Simulation summary

Within DFT-PBEsol, Li5Nb8O16 (No. 164) is found to have a density of 5.53 g/cm^3, a decomposition energy (negative if stable) of 61 meV per atom and a D(EF) of 0.28 per eV per atom.

Hf3O3N2 (No. 36) was studied in DFT (r2SCAN), where its average volume per atom equals 14 Å³/atom.

Within DFT (r2SCAN), TiAgAl (No. 10) is found to have a calculated Eg of 0.0 eV.

Within r2SCAN+rVV10, In3AsSe6 (No. 2) is found to have a modulus of rigidity of 11 GPa and a Young's modulus E of 28 GPa.